Computed values

Within r²SCAN0, HfTi2Si3O12 [P1, #1] (remark: doubtful: it includes the strain energy of another functional's geometry) is found to have a TiSiO4–HfSiO4 mixing energy (P2 endmembers as reference) of 0.612 meV/atom.